First-principles data

DFT-HSE06 run on AgHg2InSSe3 (space group Cm) (remark: doubtful: it includes the strain energy of another functional's geometry) finished: mixing energy relative to AgHg2InS4 and AgHg2InSe4 in the Cm structure = 10.61 meV atom⁻¹
TPSS run on AgHg2InS2Se2 (space group Cm) (remark: doubtful: it includes the strain energy of another functional's geometry) finished: mixing energy relative to AgHg2InS4 and AgHg2InSe4 in the Cm structure = 8.876 meV atom⁻¹